When Cu3NiO4 (space group Fmmm, orthorhombic) is calculated with DFT-r2SCAN, the mean distance from Ni to its 4 nearest neighbours is 1.853 Å.